Simulation summary

HfTa2C in Cmmm; r2SCAN+rVV10; cell volume per atom: 15.9 A^3/atom